* OH-functionalized Si(100)-(2×1) with one OH/H pair on each dimer, identically oriented throughout the row, reaction O-H* + InMe3 → O-InMe2* + CH4 (first ligand exchange), 1.18 nm² surface cell: transition-state theory on r2SCAN+rVV10 (remark: this method missed its lab check on barriers) log10 reaction rate (s⁻¹ per free site, from the gas, 1 Torr, 200 °C) 4.1, log10 reaction rate (s⁻¹ per free site, from the gas, 1 Torr, 300 °C) 3.5, log10 reaction rate (s⁻¹ per free site, from the gas, 1 Torr, 400 °C) 3.1, base-10 logarithm of the forward reaction rate constant (s⁻¹) from the adsorbed complex at 100 °C 6.8, base-10 logarithm of the forward reaction rate constant (s⁻¹) from the adsorbed complex at 200 °C 8.3, base-10 logarithm of the forward reaction rate constant (s⁻¹) from the adsorbed complex at 300 °C 9.3
* a-SiO2 surface with OH coverage of 4.1 nm⁻², etch step (*O)2SiF2 + CF2(g) → (*O)SiF2-CF2-*O (CF2 inserting into the Si-O back bond; once the site has reacted with 1 HF), reactant geometry around one Si of the site: r(Si-F) = 1.57, 1.58 Å, r(Si-O) = 1.59, 1.61 Å, the 1.61 Å bond dissociates, in-plane cell area 1.45 nm²: transition-state theory on HSE06-D3(BJ)//r2SCAN+rVV10 with a ωB97M-V cluster correction (remark: r2SCAN+rVV10 missed its lab check on barriers; one patch of a glass that a learned potential made; one site of one small amorphous model; the surface is metastable, as it has a lower form) log10 reaction rate (s⁻¹ per free site, from gas, 1 Torr, 25 °C) -9.0, log10 reaction rate (s⁻¹ per free site, from gas, 1 Torr, 250 °C) -4.8, log10 reaction rate (s⁻¹ per free site, from gas, 1 Torr, 600 °C) -2.4, log10 k (k in s⁻¹, reaction from the adsorbed state, 25 °C) -3.2, log10 k (k in s⁻¹, reaction from the adsorbed state, 250 °C) 3.0, log10 k (k in s⁻¹, reaction from the adsorbed state, 600 °C) 6.3